{"formula": "TiCl₃I → TiCl₃ + I (gas phase)", "xc": "r2SCAN-D4//ωB97X-D3(BJ)", "remark": "not checked against measurements", "energy required to break the bond at T = 0 K [eV]": 2.69}
{"formula": "alpha-quartz SiO₂", "sg": "No. 154", "case": "Pb-on-Si substitution (Pb_Si), net spin 1 μB at charge -1 and 0 μB at charge -2", "xc": "HSE06 hybrid DFT", "remark": "other motions may carry the capture; one vibration describes it poorly; such barriers missed their lab check, and real ones can be far lower", "electron capture barrier from Marcus theory (initial charge state -1) [eV]": 0.14}
{"formula": "amorphous In-Ga-Zn-O (In:Ga:Zn = 1:3:6)", "case": "Zn atom (neighbours O at 1.90, 1.92, 1.99 and 2.08 Å; nearest metal Ga at 2.72 Å; 4.28 Å from the defect) at an O vacancy (charge +1; the missing O was bonded to 2 Ga and 2 Zn; nearest metals Ga at 1.8 Å, Zn at 1.9 Å, Ga at 2.4 Å, Zn at 2.4 Å and Ga at 3.5 Å)", "xc": "LAK on r2SCAN geometries", "remark": "not checked against measurements; a learned potential made the glass; the isotropic part lacks core polarization; this form is never the stable one in HSE06", "isotropic HFCC of ⁶⁷Zn [MHz]": 6.1, "smallest-magnitude principal value of the ⁶⁷Zn hyperfine tensor [MHz]": 5.4, "principal ⁶⁷Zn HFCC (middle in magnitude) [MHz]": 5.7, "zinc-67 principal hyperfine parameter A of largest magnitude [MHz]": 7.3}
{"formula": "aqueous cleavage of the Si-O bond of Si(OH)3-OC2H5 (a cluster model of deposited SiO2) by F⁻", "case": "3 further explicit waters, etchant at 1 mol/L, associative path", "xc": "ωB97M-V/C-PCM//B3LYP-D4", "remark": "this method missed its lab check", "reactant-complex free energy at 25 °C, referenced to the free reactants [kJ/mol]": 6.0, "activation free energy from the separated reactants to the first transition state (Si–F bond formation) at 25 °C [kJ/mol]": 37.5, "free energy ΔG of the reaction intermediate referenced to infinitely separated reactants (adduct, 25 °C) [kJ/mol]": 21.8, "Gibbs free energy ΔG at 25 °C of the second transition state, involving cleavage of the Si–O bond and 2 hydrogen transfers, referenced to infinitely separated reactants [kJ/mol]": 66.4, "ΔG of the product complex vs. separated reactants (25 °C) [kJ/mol]": 19.6}
{"formula": "Ni₂CaP₂", "sg": "No. 139", "xc": "r2SCAN meta-GGA", "remark": "not checked against measurements", "area fraction of open FS sheets [%]": 100}
{"formula": "reaction Ir(EtCp)(CO)2* → Ir(cyclo[C(CHCH3)CHCHCHCH])(CO)2* + H* on Ir(111)", "xc": "harmonic transition-state theory on optB88-vdW//rev-vdW-DF2", "remark": "the same calculation in rev-vdW-DF2 missed its lab check on barriers", "log10 of the forward rate constant in s⁻¹ at 200 °C": 8.5, "log10 of the forward rate constant in s⁻¹ at 300 °C": 9.3, "log10 of the forward rate constant in s⁻¹ at 400 °C": 9.9, "log10 of the site-normalized backward rate constant in s⁻¹ at unit coverages, 300 °C": 4.2, "log10 of the reactive uptake coefficient per gas-surface collision at T = 300 °C": 0.0}
{"formula": "bare Cu(111)", "case": "butylphosphonic acid adsorbed, 1.48 nm² cell, gas at 10 Pa", "xc": "transition-state theory on optB88-vdW//r2SCAN+rVV10", "remark": "not checked against measurements", "log₁₀ of the equilibrium fractional surface coverage of the undissociated molecule at 250 °C, reactions excluded": -3.5}
{"formula": "HfO₂ in the polar orthorhombic Pca2_1 structure with La replacing 6.25% and Y replacing 6.25% of the cations, charge-balanced by vacancies on 3.12% of the O sites", "case": "stress-free, one quasi-random Hf28La2Y2O62 cell, single domain, axis 1 the long one and 3 along the polarization as counted from fluorite", "xc": "HSE06 hybrid DFT", "remark": "not checked against measurements", "33 component of the piezoelectric stress tensor e [C/m2]": -0.76, "31 component of the piezoelectric stress tensor e [C/m2]": -0.45, "32 component of the piezoelectric stress tensor e [C/m2]": -0.97, "15 component of the piezoelectric stress tensor e [C/m2]": -0.03, "24 component of the piezoelectric stress tensor e [C/m2]": 0.72}
{"formula": "B-doped Si₃Ge (P-4m2, 1.56% of Ge sites substituted, 1.9×10²⁰ cm⁻³)", "case": "ordered alloy, periodic array of neutral dopants, at the undoped r2SCAN lattice, no spin-orbit coupling", "xc": "r2SCAN meta-GGA", "remark": "the same calculation in HSE06 missed its lab check", "hole optical effective mass along c from the rigid bands of the pristine host at equal carrier density [m₀]": 0.312, "optical mass m*_opt normal to c (undoped host, rigid bands, same hole concentration) [m₀]": 0.317}
{"formula": "amorphous HfO2 on amorphous InGaZn4O7", "case": "Hf atom (bonded to 5 O at 1.93 to 2.25 Å; 2.4 Å from the defect's centre; 0.5 Å into the amorphous HfO2 from the interface) at an O vacancy with added 2 H (charge +4; 1.2 Å into the amorphous InGaZn4O7 from the interface) in a stack", "xc": "HSE06 ΔSCF", "remark": "atoms' shifts narrowly missed their lab check; one small model of the interface; includes a wider rearrangement of the stack; the passivant doesn't stay bonded at the defect; the frozen core made Hf's shifts 21% too large in test molecules", "Hf 4f binding energy shift with respect to the same atom without the defect [eV]": 0.81}
{"formula": "gas-phase dissociation ZrEt4 → ZrEt3 + C2H5", "xc": "PBE0-D3(BJ)//ωB97X-D3(BJ)", "remark": "not checked against measurements", "energy required to break the bond at T = 0 K [eV]": 2.83}
{"formula": "Li_i in a-SiOCN:H (11% H)", "case": "charge 0, mean over cells' lowest sites", "xc": "DD-PBE0 on r2SCAN geometries", "remark": "not checked against measurements; the glass is a bond-switching model; charge or spin leaves the guest in some cells", "incorporation energy relative to an isolated Li atom [eV]": -1.34}
{"formula": "gas-phase dissociative electron attachment e⁻ + AgCp → Ag + Cp⁻", "xc": "B2GP-PLYP-D3(BJ)//ωB97X-D3(BJ)", "remark": "not checked against measurements", "0 K thermochemical limit for the reaction [eV]": -0.22}
{"formula": "dissociation of adsorbed CoH into adsorbed Co and adsorbed H on Co/Si-terminated CoSi(100)", "xc": "harmonic transition-state theory on r2SCAN+rVV10//rev-vdW-DF2", "remark": "the same calculation in rev-vdW-DF2 missed its lab check on barriers; the energy of spin polarization is rev-vdW-DF2's; the slab's lower magnetic state isn't used", "log10 of the forward rate constant in s⁻¹ at 200 °C": 7.8, "log10 of the forward rate constant in s⁻¹ at 300 °C": 8.8, "log10 of the forward rate constant in s⁻¹ at 400 °C": 9.5}
{"formula": "180° domain boundary on (11-20) in wurtzite Al₀.₇₅₀Ga₀.₂₅₀N", "case": "the armchair inversion boundary, one random arrangement of 240 sites", "xc": "r2SCAN on r2SCAN+rVV10 geometries", "remark": "not checked against measurements", "areal energy density of the domain wall [mJ/m²]": 313, "mean barrier for sideways motion of the flat domain wall by one step [mJ/m²]": 310}
{"formula": "gaseous CrCl", "case": "name: chromium monochloride", "xc": "ωB97M-V//ωB97X-D3(BJ)", "remark": "a ground state's spin is unsure", "change in anion energy upon geometry optimization from the neutral structure [eV]": -0.10}
{"formula": "rhombohedral InGaZnO₄ (R3m) with Zr substituting for 11.1% of the In (1.4×10²¹ dopants per cm³)", "case": "crystal with Ga and Zn in separate layers, periodic array of neutral dopants, at the undoped r2SCAN lattice, no spin-orbit coupling", "xc": "LAK on r2SCAN geometries", "remark": "the same calculation in HSE06 missed its lab check", "calculated band-gap change ΔEg for jellium electron doping of the pure host to the same carrier concentration [eV]": 0.017, "upward shift of the absorption onset energy (pristine host, same electron density, uniform neutralising background) [eV]": 1.343, "optical effective mass for the same electron doping modelled by a uniform neutralising background instead of dopants [m₀]": 0.465, "unscreened plasma frequency of the undoped host with the same number of electrons in a jellium background [eV]": 2.01}
{"formula": "gaseous VCl", "case": "name: vanadium monochloride", "xc": "PBE0-D3(BJ)//ωB97X-D3(BJ)", "remark": "not checked against measurements", "adiabatic ionization potential [eV]": 7.49, "VEA [eV]": 0.92, "EA_adiab [eV]": 0.95, "vertical detachment energy of the anion [eV]": 1.02}
{"formula": "a-InGaZnO₄ model prepared by cooling at 270 K/ps", "case": "O atom (bonded to 1 In, 1 Ga and 2 Zn; 3.26 Å from the defect) at an O vacancy (charge +2; the missing O was bonded to 1 In, 1 Ga and 1 Zn; nearest metals Zn at 1.7 Å, In at 2.1 Å, Ga at 2.9 Å, Zn at 3.2 Å and Zn at 3.5 Å)", "xc": "HSE06 on r2SCAN geometries", "remark": "such values missed their lab check; a learned potential made the glass; includes a lasting rearrangement of the glass", "oxygen-17 quadrupolar coupling C_Q [MHz]": 4.21}
{"formula": "beryllium-doped HfO₂ in the polar Pca2_1 phase, Be on 3.12% of cation sites with compensating V_O on 1.56% of O sites", "case": "(111) film at +2% biaxial strain, one quasi-random Hf31BeO63 cell", "xc": "DFT-LDA", "remark": "not checked against measurements", "unit-cell parameter a [Å]": 5.226, "unit-cell dimension along the b axis [Å]": 5.035, "unit-cell parameter c [Å]": 5.013}
{"formula": "an O vacancy near the interface of amorphous SiO2 on amorphous InGaZnO4", "case": "0.8 Å into the amorphous InGaZnO4 from interface 1, at a site bonded to 1 Ga + 1 In + 1 Si", "xc": "TASK", "remark": "one site in one model; one charge is only metastable; the glass itself may hold the carrier; a lower structure may be missing; the same calculation in HSE06 missed its lab check", "defect level (+2/+1) above EV of a-InGaZnO₄ [eV]": 2.68}
{"formula": "aqueous Si(OSiH₃)₂F-OSiH₃ + H₂SO₄ reaction (Si–O cleavage, SiO₂ cluster model)", "case": "3 further explicit waters, etchant at 1 mol/L, its parts already together, associative path", "xc": "ωB97M-V/SMD//B3LYP-D4", "remark": "this method missed its lab check", "electronic energy change from the isolated reactants to the product complex [kJ/mol]": -24.4}
{"formula": "Si₂H₆ adspecies on the Si termination of tetragonal MoSi₂(112)", "xc": "rev-vdW-DF2", "remark": "this method missed its lab check on binding energies", "adsorption free energy in the harmonic approximation at 200 °C and 10 Pa [eV]": 0.70, "adsorption free energy in the harmonic approximation at 300 °C and 10 Pa [eV]": 0.91, "adsorption free energy in the harmonic approximation at 400 °C and 10 Pa [eV]": 1.12}
{"formula": "polar orthorhombic (Pca21) Hf0.5Zr0.5O2 with Se on 3.12% of the anion sites", "case": "stress-free, one quasi-random Hf16Zr16O62Se2 cell", "xc": "DFT-LDA", "remark": "not checked against measurements", "orientationally averaged ε∞": 5.71}